Simulation summary

* Zr4Sn2CN in P-3m1: DFT (PBEsol) density of electronic states g(E) within roughly 0.2 eV on either side of the Fermi level 0.408 states/eV per atom, G_Hill 82.51 GPa, modulus of elasticity (Hill average) 208.3 GPa, single-crystal elastic constant C11 235.9 GPa, single-crystal elastic constant C12 86.59 GPa, single-crystal elastic constant C13 104.2 GPa
* Cd8Se3Te5 in Cm: DFT (PBEsol) calculated maximum gap around the Fermi energy 0.473 eV, calculated energy gap between occupied and unoccupied states 0.473 eV
* chalcopyrite copper gallium ditelluride, point defect As_Ga, 1 in 8: CAM-B3LYP calculated maximum gap around the Fermi energy 3.171 eV, calculated energy gap between occupied and unoccupied states 3.171 eV [experimental value: undoped CuGaTe2 (chalcopyrite, I-42d): band gap = 1.23 eV]
* Y5Zn2Bi in I4/mcm: BEEF-vdW density of electronic states g(E) within roughly 0.4 eV on either side of the Fermi level 0.994 states/eV per atom
* (001)-oriented cubic LaIrGe surface in P213, 9.7 Å film: vdW-DF2 calculated energy gap 0.00 eV [experimental value: bulk LaIrGe (tI12 (LaPtSi), I41md): band gap = 0 eV (a metal, no gap)]
* rhombohedral potassium hexafluoroiridate(V) in R-3m, (11-20) surface, 15.2 Å film: r2SCAN+rVV10 electron affinity (EA) 7.21 eV
* trigonal CaMg6Y2 in P-31m: DFT (LDA) density of electronic states g(E) within roughly 0.4 eV on either side of the Fermi level 0.903 states/eV per atom
* tetragonal Au2Zn2In in P4/mbm: PET-OMat-S (machine-learned potential) bulk modulus 81 GPa
* Y2Mo2Ge2C, slab cut parallel to the (100) plane, about 9 Å thick (on the ordered crystal's own axes), with Cr for the outermost Mo: DFT (r2SCAN) density of electronic states g(E) within roughly 0.2 eV on either side of the Fermi level 0.432 states/eV per atom, spin polarization ratio near the Fermi energy -3.15 %, largest local spin magnetic moment μ_spin 3.178 Bohr magnetons
* wakefieldite (yttrium vanadate), point defect Br_O, 1 in 24: DFT (r2SCAN) (remark: doubtful: it includes the strain energy of another functional's geometry) energy of substitution 4.50 eV
* (100)-oriented orthorhombic K2PtSb2 surface in Cmcm, 6.9 Å film: HISS electron affinity (EA) 1.58 eV
* (100)-oriented orthorhombic Au5Ag2Al surface in Pbam, 14.0 Å film: hybrid DFT (HSE06) calculated energy gap 0.00 eV
* CdHgTe2 in I-42d, (110) surface, 13.8 Å film: hybrid DFT (HSE06) mean nearest-neighbor separation 2.794 Å, film thickness (nucleus to nucleus) 12.05 Å, minimum interatomic distance 2.771 Å
* rhombohedral MgLaSc2Pd4 in R-3m: DFT (r2SCAN) density of electronic states g(E) within roughly 0.2 eV on either side of the Fermi level 0.651 states/eV per atom
* (110)-oriented cubic CaMgAgGa surface in F-43m, 9.8 Å film: DFT (PBEsol) work function Φ 3.24 eV
* cubic BaCa3Pd in Pm-3m, point defect Ni_Pd, 1 in 8: AM05 (remark: doubtful: it includes the strain energy of another functional's geometry) energy of substitution 1.68 eV
* ScZrZn3, slab cut parallel to the (010) plane, about 13 Å thick (on the ordered crystal's own axes): WC density of electronic states g(E) within roughly 0.2 eV on either side of the Fermi level 0.894 states/eV per atom
* trigonal La4Au2Ag3 in P-3m1: DFT (PBEsol) volume per atom 24.6 Å^3/atom
* tetragonal Zn2SnGeAs4 in I-4: DFT (r2SCAN) bulk modulus 67 GPa
* tetragonal nickel disilicide in I4/mmm, point defect V_Si^0, under -0.75% of biaxial strain in the (001) plane, 24-atom cell, Ni-rich: DFT (PBEsol) formation enthalpy 0.32 eV
* monoclinic Hf2VSe3Te3 in Cm, 2D form, 1 layer: r2SCAN+D3(BJ) density of electronic states g(E) within roughly 0.2 eV on either side of the Fermi level 0.284 states/eV per atom, spin polarization ratio near the Fermi energy 54.40 %, largest local spin magnetic moment μ_spin 1.704 Bohr magnetons
* orthorhombic Sr2Au5Al5 in Pmmm, point defect Cu_Au (next to 6 Al), 1 in 10: WC density of electronic states g(E) within roughly 0.4 eV on either side of the Fermi level 0.373 states/eV per atom
* trigonal Ti2SiMoC4 in P3m1, point defect Ga_Si (site 1 of 2), 1 in 6: hybrid DFT (HSE06) density of electronic states g(E) within roughly 0.4 eV on either side of the Fermi level 0.263 states/eV per atom
* Mg2TaN3 in C2/c, (110) surface, 5.0 Å film: r2SCAN+SOC calculated Eg^dir 2.299 eV
* YSi2, (110) film, about 8 Å thick, with Lu for the outermost Y: HISS+SOC density of electronic states g(E) within roughly 0.2 eV on either side of the Fermi level 0.356 states/eV per atom
* (100)-oriented monoclinic RhPt8Pd2 surface in C2/m, 13.6 Å film: WC (remark: doubtful: it includes the strain energy of another functional's geometry) surface energy γ 2.26 J/m^2
* Sc4Ga3Ge in Pmm2, Si substituting for Ga (site 1 of 3), 1 in 12: DFT (r2SCAN) lattice constant a 3.820 Å, length of lattice vector b 4.052 Å, lattice parameter c 10.12 Å, average distance from the impurity site to the 9 nearest atoms 2.783 Å, change in average atomic volume -0.551 %
* tetragonal CdSnZn2Te4 in I-4: PET-OMat-S (machine-learned potential) lowest optical-branch frequency at the BZ center (negative for an imaginary mode) 43.01 1/cm
* hexagonal HfZr6In in P-6m2, point defect Ne_i^0, 24-atom cell: hybrid DFT (HSE06) density of electronic states g(E) within roughly 0.4 eV on either side of the Fermi level 0.600 states/eV per atom
* rhombohedral InAl6Sb7 in R3m: DFT (PBEsol) bulk modulus 52 GPa
* monoclinic H2MnP2O7 in C2/c, point defect As_P, 1 in 8: DFT (PBEsol) net spin magnetic moment per cell 20 Bohr magnetons, largest local spin magnetic moment μ_spin 4.253 Bohr magnetons
* (110)-oriented monoclinic Ta3MoN4 surface in P2/m, 5.0 Å film: hybrid DFT (HSE06) calculated energy gap 0.00 eV